Simulation summary

[a collision-limit estimate on ωB97M(2)//PBE0-D3(BJ)] gas-phase reaction CoCl3 → CoCl2 + Cl (remark: not checked against measurements): log10 of an upper bound on the high-pressure rate constant in s⁻¹ (200 °C) = -5.0, log10 of an upper bound on the high-pressure rate constant in s⁻¹ (300 °C) = -1.4, log10 of an upper bound on the high-pressure rate constant in s⁻¹ (400 °C) = 1.1